Simulation summary

Compound; Space group; Case; Method; Result
Ba₃Ni; Cmmm, orthorhombic; -; hybrid DFT (HSE06); "density of states within about 0.2 eV of the Fermi level 0.732 states/eV per atom; mean Fermi velocity 3.230 10⁵ m/s"
V₃Mn₄Ga; R3̄m, rhombohedral; at the lattice parameters of V₃Mn₄Si; DFT (PBEsol); "density of states within about 0.2 eV of the Fermi level 0.598 states/eV per atom; spin polarisation near the Fermi level -55.58 %; largest spin moment on one atom 0.895 μB"